Computed values

Crystal	Symmetry	System	Functional	Result
Ta5Ti2C7	R-3m	Ti-site Zr (ZrTi), 25% Zr	DFT (r2SCAN)	cell length a 3.151 Å; lattice parameter c 53.96 Å; mean distance between the dopant and its 6 nearest neighbours 2.306 Å; change in cell volume per atom 1.741 %
Y8CGe3Te4	R-3m	Ge-site Sb (SbGe), 1 in 6	DFT (r2SCAN)	cell length a 8.363 Å; lattice parameter c 21.18 Å; mean distance between the dopant and its 6 nearest neighbours 2.982 Å; change in cell volume per atom 0.917 %
FeTi2Si2	C2/m	-	DFT (r2SCAN)	cell length a 9.313 Å; lattice parameter b 3.771 Å; lattice parameter c 8.913 Å
TaMo2Se2Te4	P3m1	-	r2SCAN+rVV10	cell length a 3.510 Å; lattice parameter c 21.30 Å